PBEsol gives Mn2Ni5Co (space group P3m1) a net magnetic moment of 0.42 μB/atom.